First-principles data

[HISS] V_O + SH complex near the a-HfO2/a-In2O3 interface, 0.6 Å into the a-In2O3 from interface 1 (remark: one site in one model; a lower state of another sort isn't counted; a lower structure may be missing; the passivant doesn't stay bonded at the defect; includes a wider rearrangement of the stack; its depth differs with its charge; not checked against measurements): E_b vs. free SH radical (E_F = E_VBM of a-In2O3, positive if bound) = 9.79 eV, SH binding energy referenced to the isolated radical (Fermi level at the center of the amorphous In2O3 bandgap, positive if favorable) = 3.87 eV